Compound & Theory & Remark & Intrinsic activation energy of the surface step, from the adsorbed reactant [eV] & E$_{TS}$ relative to the gas-phase reactant [eV] \\
\hline
cleavage of CH$_3$CHCH$_2$* into CH$_3$CHCH* + H* on a D0₂₃ ZrAl$_3$(110) slab terminated by Al & r2SCAN+rVV10//rev-vdW-DF2 & the same calculation in rev-vdW-DF2 missed its lab check & 1.24 & 0.28 \\